| Formula | Space group | Case | Theory | Remark | Result |
|---|---|---|---|---|---|
| amorphous In-Ga-Zn oxide (In:Ga:Zn = 5:1:3) | - | Zn atom (bonded to 4 O; 3.45 Å from the defect) at an O vacancy holding two H (charge 0; as two H on metals; the missing O was bonded to 2 In, 1 Ga and 1 Zn; nearest metals Zn at 2.1 Å, Ga at 2.1 Å, In at 2.2 Å, In at 2.3 Å and In at 3.4 Å) | LAK on r2SCAN geometries | such values missed their lab check; a learned potential made the glass | quadrupole coupling C_Q of ⁶⁷Zn 26.3 MHz |
| amorphous GaZnO_x (Ga/Zn = 1/5) | - | O atom (bonded to 2 Ga and 1 Zn; to 2 Ga and 2 Zn without the defect; 2.79 Å from the defect) at an O vacancy holding two H (charge 0; as two H on metals; the missing O was bonded to 2 Ga and 1 Zn; nearest metals Ga at 1.8 Å, Zn at 2.0 Å, Ga at 2.8 Å, Zn at 3.2 Å and Zn at 3.3 Å) | r²SCAN | such values missed their lab check; a learned potential made the glass; includes a lasting rearrangement of the glass; the sign means little, as η is near 1 | quadrupole coupling C_Q of ¹⁷O -5.18 MHz; field-gradient asymmetry η 0.96 |
| HfO2:(Si,Sn) in the polar Pca2₁ phase, on 6.25% and 6.25% of cation sites respectively | - | stress-free, one quasi-random Hf28Si2Sn2O64 cell, single domain, axis 1 the long one and 3 along the polarization as counted from fluorite | r²SCAN | not checked against measurements; the polar phase is strongly distorted | piezoelectric constant d33,f of a clamped film (along c) -8.11 pm/V |
| layered hexagonal (held flat) AlN with Si on 6.25% of the cation sites and compensating vacancies on 2.08% of the cation sites | - | clamped to the wurtzite phase's (0001) plane at -3% biaxial strain, one quasi-random Al44Si3N48 cell | r2SCAN+rVV10 | not checked against measurements | lattice constant a 3.002 Å; lattice constant c 4.678 Å |
| m-HfO2(001) on a-SiO2 | - | interstitial H (charge +1; 0.6 Å into the amorphous SiO2 from the interface; nearest its centre are H at 0.0 Å, O at 1.0 Å and O at 1.4 Å) in a stack | PBEsol on HSE06 geometries | atoms' shifts narrowly missed their lab check; one small model of the interface | initial-state O 1s binding-energy shift caused by the defect (one atom 2.6 Å from the defect's centre) 0.56 eV; initial-state O 1s binding-energy shift caused by the defect (one atom 2.7 Å from the defect's centre) 0.38 eV; initial-state O 1s binding-energy shift caused by the defect (one atom 2.8 Å from the defect's centre) 0.40 eV; initial-state Si 2p binding-energy shift caused by the defect (one atom 2.8 Å from the defect's centre) 0.48 eV; initial-state Hf 4f binding-energy shift caused by the defect (one atom 3.1 Å from the defect's centre) 0.41 eV; initial-state O 1s binding-energy shift caused by the defect (one atom 3.1 Å from the defect's centre) 0.32 eV |
| copper (Cu) | Fm-3m | gold impurity atom on the (111) facet, unreconstructed, with the A step (close-packed, with a square microfacet), on the vicinal (557) surface with terraces 12.4 Å wide, one Au per 7.6 Å of step | RPBE on rescaled PBEsol geometries | the same calculation in r2SCAN+rVV10 missed its lab check; the binding is too near zero to tell its sign | binding energy to the step (from its best terrace site to its best step site, positive if it gathers at steps) 0.05 eV; change in the step energy per length (on moving the Au from the terrace to the step) -7 meV/Å; log10 of the ratio of its best step site's occupancy to its best terrace site's (dilute Boltzmann estimate at 25 °C) 0.9; log10 of the ratio of its best step site's occupancy to its best terrace site's (dilute Boltzmann estimate at 200 °C) 0.6; log10 of the ratio of its best step site's occupancy to its best terrace site's (dilute Boltzmann estimate at 400 °C) 0.4 |
| substrate-free HfO2 film 6 cation layers thick, cut parallel to the (100) plane of the cubic Fm-3m crystal | - | with 2 H2O taken up on each face per 25 Å² cell | r2SCAN+rVV10 | not checked against measurements; the lowest empty level may be a vacuum state; the film left that phase as it relaxed, and what it became depends on the search; sensitive to the arrangement of H; the k-mesh can miss a band edge | electron affinity (face with the higher vacuum level) 1.69 eV; electron affinity (face with the lower vacuum level) 0.46 eV; computed band gap (counting any surface states) 4.92 eV |
| CH2CHCH_ads on iridium (100) | - | - | RPBE//rev-vdW-DF2 | the same calculation in rev-vdW-DF2 missed its lab check | formation energy (against CH4(g) and H2(g)) 2.78 eV |